tetragonal Rh2NiInC (P4/mmm), neutral Ni monovacancy, 30-atom cell, from the pure elements | r2SCAN+rVV10 | E_form: 0.55 eV